H interstitial near the amorphous Al2O3/amorphous SiO2 interface, on the a-SiO2 side, 4.7 Å from interface 1, bonds: 1 O at charge +1, 1 Si at charge -1; HSE06 (remark: one site in one model; shallow levels aren't counted; includes a wider rearrangement of the stack); stable charge with the Fermi level at the VBM of amorphous Al2O3: 1 e; stable charge with the Fermi level at the CBM of amorphous Al2O3: -1 e